First-principles data

ScCrTeO6 [P-31c] by r²SCAN+U → linear pressure coefficient of Eg 10.8 meV/GPa, theoretical volumetric deformation potential of the energy gap -1.88 eV, theoretical direct-gap volume deformation potential aV -1.97 eV, volume scaling exponent of the magnetic moment 0.12, bulk modulus B 174 GPa
potassium strontium carbonate fluoride [P-6m2] by DFT (r2SCAN) → linear pressure coefficient of Eg 55.5 meV/GPa, theoretical volumetric deformation potential of the energy gap -2.78 eV, theoretical direct-gap volume deformation potential aV -2.78 eV, bulk modulus B 50.0 GPa
Rb2LiTiF6 [Immm] by r²SCAN+U → linear pressure coefficient of Eg -10.7 meV/GPa, theoretical volumetric deformation potential of the energy gap 0.52 eV, theoretical direct-gap volume deformation potential aV 0.42 eV, volume scaling exponent of the magnetic moment 0.02, bulk modulus B 48.7 GPa
KBiS2 [R-3m] by r²SCAN+rVV10 → linear pressure coefficient of Eg 34.0 meV/GPa, theoretical volumetric deformation potential of the energy gap -1.52 eV, theoretical direct-gap volume deformation potential aV -0.10 eV, bulk modulus B 44.9 GPa
Na3Li3V2F12 [R-3c] by r²SCAN+U → linear pressure coefficient of Eg -8.9 meV/GPa, theoretical volumetric deformation potential of the energy gap 0.43 eV, theoretical direct-gap volume deformation potential aV 0.43 eV, volume scaling exponent of the magnetic moment 0.01, bulk modulus B 48.0 GPa
Ni2V2O7 [P21/c] by r²SCAN+U → linear pressure coefficient of Eg -8.9 meV/GPa, theoretical volumetric deformation potential of the energy gap 1.02 eV, theoretical direct-gap volume deformation potential aV 1.02 eV, volume scaling exponent of the magnetic moment 0.09, bulk modulus B 115 GPa
CuAu-I ordered InGaAs2 [P-4m2] by r²SCAN+rVV10 → linear pressure coefficient of Eg 91.7 meV/GPa, theoretical volumetric deformation potential of the energy gap -6.10 eV, theoretical direct-gap volume deformation potential aV -6.10 eV, bulk modulus B 66.5 GPa [experiment: Ga0.5In0.5As (alloy, F-43m): pressure slope of the gap 109.5 meV/GPa]
Na2ZnAlF7 [Imma] by DFT (r2SCAN) → linear pressure coefficient of Eg 35.2 meV/GPa, theoretical volumetric deformation potential of the energy gap -2.47 eV, theoretical direct-gap volume deformation potential aV -2.47 eV, bulk modulus B 70.2 GPa
Gd(SeO3)Cl [Pnma] by DFT (r2SCAN) → linear pressure coefficient of Eg 36.4 meV/GPa, theoretical volumetric deformation potential of the energy gap -1.14 eV, theoretical direct-gap volume deformation potential aV -1.11 eV, volume scaling exponent of the magnetic moment 0.01, bulk modulus B 31.2 GPa
Y2CrSbO7 [Imma] by r²SCAN+U → linear pressure coefficient of Eg 15.0 meV/GPa, theoretical volumetric deformation potential of the energy gap -2.89 eV, theoretical direct-gap volume deformation potential aV -3.14 eV, volume scaling exponent of the magnetic moment 0.16, bulk modulus B 193 GPa
Ba2Ag5BiS6 [C2/m] by DFT (r2SCAN) → linear pressure coefficient of Eg 6.5 meV/GPa, theoretical volumetric deformation potential of the energy gap -0.36 eV, theoretical direct-gap volume deformation potential aV -0.62 eV, bulk modulus B 54.9 GPa
Ba5Ga6H2 [P-3c1] by DFT (r2SCAN) → linear pressure coefficient of Eg -36.2 meV/GPa, theoretical volumetric deformation potential of the energy gap 1.09 eV, theoretical direct-gap volume deformation potential aV 0.64 eV, bulk modulus B 30.2 GPa
MnIn2Zr2S6 [C2/m] by DFT (r2SCAN) → linear pressure coefficient of Eg -175 meV/GPa, theoretical volumetric deformation potential of the energy gap 6.66 eV, theoretical direct-gap volume deformation potential aV 2.68 eV, volume scaling exponent of the magnetic moment 0.04, bulk modulus B 38.1 GPa
C8H8DyNO9 [P-1] by r²SCAN+rVV10 (remark: 4f levels left out) → linear pressure coefficient of Eg -44.3 meV/GPa, theoretical volumetric deformation potential of the energy gap 1.37 eV, theoretical direct-gap volume deformation potential aV 1.29 eV, bulk modulus B 30.8 GPa
Sr2MnTe3 [Pnma] by r²SCAN+rVV10 → linear pressure coefficient of Eg -70.4 meV/GPa, theoretical volumetric deformation potential of the energy gap 2.54 eV, theoretical direct-gap volume deformation potential aV 2.54 eV, volume scaling exponent of the magnetic moment 0.10, bulk modulus B 36.1 GPa
Y3MoO7 [C2221] by r²SCAN+U → linear pressure coefficient of Eg 7.2 meV/GPa, theoretical volumetric deformation potential of the energy gap -0.98 eV, theoretical direct-gap volume deformation potential aV -0.77 eV, volume scaling exponent of the magnetic moment 0.20, bulk modulus B 137 GPa